Simulation summary

r2SCAN+rVV10 run on a free-standing (110) film of 8 cation layers cut from monoclinic (P21/c) ZrO2, with 1 × (O replaced by 2 F) on each face per 39 Å² cell (remark: not checked against measurements) finished: out-of-plane distance between metal-ion layers 1 and 2, numbered from each free surface and averaged over the two = 1.419 Å, out-of-plane distance between metal-ion layers 2 and 3, numbered from each free surface and averaged over the two = 2.181 Å, out-of-plane distance between metal-ion layers 3 and 4, numbered from each free surface and averaged over the two = 1.494 Å, out-of-plane distance between metal-ion layers 4 and 5, numbered from each free surface and averaged over the two = 2.146 Å
harmonic transition-state theory on optB88-vdW//rev-vdW-DF2 run on fragmentation of surface-bound Mo(NH3)Br4 into surface-bound MoBr4 and NH3 on the (001) face of beta-Mo2N terminated by molybdenum and nitrogen (remark: the same calculation in rev-vdW-DF2 missed its lab check on barriers; no saddle was found on the path) finished: log10 k_fwd (s⁻¹) at 200 °C = 4.5, log10 k_fwd (s⁻¹) at 300 °C = 6.8, log10 k_fwd (s⁻¹) at 400 °C = 8.4
transition-state theory on rev-vdW-DF2//r2SCAN+rVV10 run on bare (110) face of molybdenum, reaction [C4H9S]* + AlEt3 → Et* + [C4H9S]AlEt2 (AlEt3 = triethylaluminium) at a full inhibitor layer of butanethiol (bound by BuSH → C4H9S* + ½ H2; 5.9 per nm²), 1.54 nm² supercell, gas pressure 10 Pa (remark: not checked against measurements; from a constrained structure, not a true saddle; the final products' energy is unknown; with estimated vibrations) finished: lg(r_net / s⁻¹) per site, competing pathways excluded, T = 150 °C = -43.8, lg(r_net / s⁻¹) per site, competing pathways excluded, T = 250 °C = -36.0, lg(r_net / s⁻¹) per site, competing pathways excluded, T = 350 °C = -30.6
r2SCAN+rVV10 run on tetragonal (P42/nmc) Hf0.25Zr0.75O2 with uncompensated vacancies on 6.25% of the O sites, stress-free, one quasi-random Zr24Hf8O60 cell (remark: this method missed its lab check) finished: E − E_Pca2_1 = 24.3 meV per formula unit
RPBE ΔSCF on r2SCAN+rVV10 geometries run on bare RuAl(110), surface Al atom (bonded to 6 Ru and 4 Al, and to Ru of the adsorbate; level with the adsorbate-free surface's top heavy atom; one of 2 alike) beside reacted RuCp2 (split into C10H9Ru (on Al and Ru) and H (on Ru)), coverage 1.00 per nm² (remark: its lab check passed, but had no case like this; other products may be lower) finished: ΔEB(Al 2p3/2) relative to the substrate line = 0.39 eV
DFT-r2SCAN run on a-InGaZnO4 at a low density of 5.53 g/cm³, O atom (of a hydroxyl; neighbours Zn at 2.05 Å (which has 4 O), In at 2.12 Å (5 O); H at 0.967 Å; 0.97 Å from the defect) at interstitial H (charge +1; as a hydroxyl; nearest metals In at 2.5 Å, Zn at 2.6 Å, Zn at 2.8 Å, Ga at 2.9 Å and Zn at 3.2 Å) (remark: not checked against measurements; a learned potential made the glass; without the cell's charged background, about 0.2 eV higher per unit of positive charge; with the core hole its sign may differ) finished: initial-state contribution to the O 1s binding energy shift from the average over O atoms in the defect-free film = 0.78 eV, initial-state chemical shift of the O 1s XPS binding energy from the same atom's defect-free value = 1.49 eV
r2SCAN+rVV10 run on NO adsorbed on α-cristobalite SiO2(101) with a mixed termination of 2.4 trimethylsiloxy and 2.4 OH nm⁻², molecular adsorption, coverage 0.61 nm⁻² (remark: one of several forms of this termination; at best metastable, as a reacted form is lower in r2SCAN+rVV10) finished: length of the shortest O-H···N H-bond, measured from the surface H atom to the acceptor = 2.34 Å, largest N-O bond length change upon adsorption = -0.001 Å
DFT-r2SCAN run on amorphous ternary oxide containing indium and zinc in a mole ratio of 1 to 1, O atom (bonded to 2 In and 1 Zn; to 3 In and 1 Zn without the defect; 3.85 Å from the defect) at an O vacancy holding two H (charge 0; as two H on metals; the missing O was bonded to 2 In and 1 Zn; nearest metals Zn at 1.9 Å, In at 2.0 Å, In at 2.1 Å, In at 3.1 Å and In at 3.4 Å) (remark: not checked against measurements; a learned potential made the glass; includes a lasting rearrangement of the glass; with the core hole its sign may differ) finished: initial-state contribution to the O 1s binding energy shift from the average over O atoms in the defect-free film = -0.33 eV, initial-state chemical shift of the O 1s XPS binding energy from the same atom's defect-free value = -0.19 eV
transition-state theory on optB88-vdW//r2SCAN+rVV10 run on bare (110) face of tungsten, tetrakis(tert-butoxo)hafnium adsorbed on a full inhibitor layer of butylphosphonic acid (bound by BuPO3H2 → PC4H10O3* + ½ H2; 5.4 per nm²), less one molecule per cell,, 1.48 nm² supercell, gas pressure 10 Pa (remark: not checked against measurements; the reference layer relaxed to a lower form; with estimated vibrations) finished: log10(θ) at adsorption-desorption equilibrium for the intact molecule, 250 °C, reactions ignored = -6.9
r2SCAN on r2SCAN+rVV10 geometries run on pristine (-111) facet of m-HfO2, reacted HCl (split into Cl (on Hf) and H (on O)), coverage 0.76 × 10¹⁴ cm⁻² (remark: other products may be lower) finished: E_vac(with adsorbate) − E_vac(without adsorbate) = 0.09 eV
HSE06 ΔSCF on r2SCAN geometries run on glassy In2O3, O atom (of a hydroxyl; neighbours In at 2.17 Å (which has 6 O), In at 2.37 Å (6 O), In at 2.45 Å (5 O); H at 0.976 Å; 0.98 Å from the defect) at an O vacancy holding two H (charge +2; as one H on metal and a hydroxyl; the missing O was bonded to 4 In; nearest metals In at 2.0 Å, In at 2.3 Å, In at 2.4 Å, In at 3.0 Å and In at 3.7 Å) (remark: a learned potential made the glass; without the cell's charged background, about 0.2 eV higher per unit of positive charge) finished: O 1s chemical shift in binding energy, referenced to the average of all O sites in the defect-free film = 1.75 eV
r2SCAN+rVV10 run on TiCl4/Cu2O(111) adsorption system with a bare substrate, molecular adsorption, coverage 0.81 nm⁻² (remark: not checked against measurements; distant slab atoms move, so it may depend on the cell's size; the surface is metastable, as it has a lower form) finished: binding energy to the surface (negative if bound) = -3.08 eV
RPBE on r2SCAN geometries run on Ru (ruthenium metal) (P63/mmc, No. 194), interstitial fluorine atom at an I₂-type stacking fault on (0001) (remark: not checked against measurements) finished: defect–fault interaction energy at the energetically preferred fault site, negative if attractive = -1.611 eV
DFT (LDA) run on SrTiO3 perovskite with 2 Sc on Ti sites and 1 oxygen vacancy per 4 f.u., lowest-energy configuration found, zero stress, space group Cm, pseudocubic axes with a ≤ b ≤ c (remark: not checked against measurements; the cell is polar, so this may be a frozen ferroelectric's response; omits the quantum motion that keeps real SrTiO3 non-polar; includes local shifts around the defects) finished: P_ion (formal charges) = 16.0 μC cm⁻²
r2SCAN+rVV10 run on metal–ferroelectric–metal stack (P4mm KNbO3 (001) film, NiAl (001) electrodes with Ni termination, short-circuited), 17 cation planes thick, ending in NbO2, CsCl-type NiAl strained to fit the film, abrupt single-domain model, at the interface that the polarization points away from (remark: not checked against measurements) finished: number of contacts from film Nb to electrode Al, normalized by interface area = 6.3 per nm², minimum d(Nb–Al) across the interface (film Nb, electrode Al) = 3.37 Å, average Nb–Al contact length (Nb in the film, Al in the electrode) = 3.37 Å
RPBE run on isolated Cu adatom at the A step of stepped Ir(111) (square microfacet) finished: energy change for attachment to the step from the lower terrace, relative to the terrace site = -0.778 eV
RPBE//rev-vdW-DF2 run on reaction cyclo[CH2CH2CH2CH2CH2CH2]* → cyclo[CH2CH2CH2CH2CH2CH]* + H* on Si-terminated hexagonal MoSi2(10-11) (remark: not checked against measurements) finished: energy change of the surface reaction, each species adsorbed on its own = 0.09 eV
RPBE run on NiAl (CsCl prototype), Σ5 (310)[001] symmetric tilt grain boundary, interstitial H, 1 solute atom per 0.78 nm² (remark: not checked against measurements) finished: E_seg at the most stable site, relative to a bulk NiAl interstitial site (negative = bound) = -0.69 eV
one-shot HSE06 on r2SCAN+rVV10 orbitals and geometries run on M-phase (P21/c) Hf0.5Zr0.5O2 (111) film with 5 layers of metal ions and vacuum on both sides, layered Hf/Zr ordering, 1 adsorbed H2O per face, 49 Å² surface cell (remark: not checked against measurements) finished: energy with respect to the bulk monoclinic (P21/c) phase and isolated H2O at 0 K = 246.4 meV per cation
ωB97M-V//ωB97X-D3(BJ) run on ionizing collision of an electron with a free SeHBr molecule producing SeH + Br⁺ + 2e (remark: not checked against measurements) finished: thermochemical threshold Eth(0 K) = 13.70 eV
DFT-r2SCAN run on H_i in a-In-Zn-O (In:Zn = 1:3), two H–Zn bonds (1.61 Å, 1.65 Å), first O neighbour of H at 2.27 Å, defect in the -1 charge state (remark: a learned potential made the glass; this method's wavenumbers just missed their lab check) finished: largest harmonic wavenumber of the hydrogen vibrations = 1757 1/cm, Bader charge of the hydrogen atom = -0.42 e
RPBE//rev-vdW-DF2 run on an adlayer of atomic Cl on Al-terminated Al3Ta(110), 1.4 nm² cell (remark: not checked against measurements; the surface itself rearranges; at best metastable in rev-vdW-DF2; lies above a mixture of thinner and denser layers in rev-vdW-DF2; may be far too high, as forms that rebuild the surface were set aside) finished: mean reaction energy per adsorbate for forming the adlayer from Cl2(g), at 10.8 nm⁻² = -1.51 eV, mean reaction energy per adsorbate for forming the adlayer from Cl2(g), at 11.5 nm⁻² = -1.40 eV
PBEsol (partly with r2SCAN force constants) + T-matrix and Boltzmann transport run on α-aluminum oxide (R-3c, No. 167), zinc in an interstitial position (Zn_i), defect charge +2, concentration 1e20 cm⁻³, carrier-phonon scattering not included (remark: the same calculation in r2SCAN missed its lab check on dopants that give free carriers; the defect's scattering is probably a little low) finished: mean inverse phonon lifetime at 2 THz from defect-induced force-constant changes alone = 1.2 ns⁻¹, mean inverse phonon lifetime at 3 THz from defect-induced force-constant changes alone = 6.2 ns⁻¹, mean inverse phonon lifetime at 4 THz from defect-induced force-constant changes alone = 21 ns⁻¹, mean inverse phonon lifetime at 6 THz from defect-induced force-constant changes alone = 170 ns⁻¹, mean inverse phonon lifetime at 8 THz from defect-induced force-constant changes alone = 180 ns⁻¹, mean inverse phonon lifetime at 12 THz from defect-induced force-constant changes alone = 200 ns⁻¹
r2SCAN+rVV10 run on wurtzite AlN with Zn on 16.7% of the cation sites and Si on 16.7% of the cation sites, (0001) film at 0% biaxial strain, one quasi-random Al32Zn8Si8N48 cell, single domain (remark: not checked against measurements) finished: piezoelectric constant e33 = 1.19 C/m2, piezoelectric constant e31 = -0.52 C/m2, piezoelectric constant e15 = -0.31 C/m2, substrate-clamped piezoelectric coefficient (e31,f) = -0.85 C/m2
r2SCAN-D4/SMD//B3LYP-D4 run on the aqueous cleavage of the Si-N bond of SiF2-NH in the ring SiF2NH(SiH2NH)2 (a cluster model of silicon nitride) by water, 3 further explicit waters, in pure water, an alternative to the lowest path found, associative path (remark: this method missed its lab check; ωB97M-V's Si-N barriers are far below those from measured etch rates) finished: Gibbs energy of activation at 25 °C taken as the largest increase from the reactants or any preceding minimum = 52.5 kJ mol⁻¹
RPBE//rev-vdW-DF2 run on surface decomposition of SiHCl2* to SiCl2* + H* on the Si termination of NbSi2(10-12) finished: activation barrier relative to the adsorbed reactant = 0.33 eV
scalar-relativistic LDA run on single gas-phase pair of neutral S and Zr atoms, energies in the center-of-mass system, classical scattering by the repulsive branch of the lowest state identified (remark: not checked against measurements) finished: momentum transfer cross-section σmt at a collision energy of 100 eV = 3.88 Å², momentum transfer cross-section σmt at a collision energy of 300 eV = 2.36 Å², momentum transfer cross-section σmt at a collision energy of 1000 eV = 1.15 Å², momentum transfer cross-section σmt at a collision energy of 3000 eV = 0.553 Å²
r2SCAN with HSE06 band edges run on CuAu-I GaAlAs2, tungsten in an interstitial position (W_i), ordered alloy (remark: a lower state may be missing) finished: lowest charge state that is stable = 0.00 e
r2SCAN ΔSCF run on metal-insulator-metal stack (amorphous Al2O3, Mo(110) electrodes, O excess of 6.2 atoms/nm²), Mo atom (bonded to 3 O at 2.21 to 2.30 Å and 7 Mo at 2.60 to 3.25 Å; in the electrode's outer plane) in a stack (remark: atoms' shifts narrowly missed their lab check; one small model of the interface; the stack has a lower, rebuilt form) finished: Mo 3d5/2 binding energy relative to the Fermi level, calibrated to one measured line = 228.30 eV, Mo 3d core-level shift relative to the mean binding energy inside the electrode = 0.23 eV
r2SCAN-D4//ωB97X-D3(BJ) run on the gas-phase reaction MoOCl4 + SiH(OSiH3)3 → MoO(Si(OSiH3)3)Cl3 + HCl, second reactant: a molecular model of a hydride; surface modeled: silica (remark: not checked against measurements; a species has a lower, rearranged form) finished: ΔH of reaction at 298 K = 50.9 kJ mol⁻¹
ωB97M-V//ωB97X-D3(BJ) run on gaseous Ti(NH2)3, name: triamidotitanium (remark: not checked against measurements; a ground state's spin is unsure; spin-contaminated; more diffuse functions might bind the anion more; the ion is at best metastable) finished: adiabatic electron affinity (EA_a) = -0.14 eV, negative-ion vertical detachment energy = 0.18 eV
ωB97M-V/C-PCM//B3LYP-D4 run on the aqueous cleavage of the Si-O bond of Si(OH)3-OSn(OH)3 (a cluster model of a silicate of Sn) by acid hydrolysis with H3O⁺, 3 further explicit waters, etchant at 1 mol/L, associative path (remark: this method missed its lab check; includes the metal's uptake of water; the metal may hold too few waters; forms with a further bridge, which can be much lower, were left out) finished: Gibbs free energy of the reactant complex relative to the separated reactants at 25 °C = -55.2 kJ mol⁻¹, Gibbs energy of activation Δ‡G for TS1 measured from the isolated reactants (formation of the Si-O bond, 25 °C) = 11.0 kJ mol⁻¹, Gibbs energy change from the separated reactants to the first intermediate (adduct) at 25 °C = 9.6 kJ mol⁻¹, ΔG of TS2 vs. separated reactants (H transfer, 25 °C) = 15.8 kJ mol⁻¹, Gibbs free energy of the second intermediate (adduct) relative to the separated reactants at 25 °C = 0.7 kJ mol⁻¹, ΔG(TS3, Si–O cleavage) vs. separated reactants at 25 °C = 6.3 kJ mol⁻¹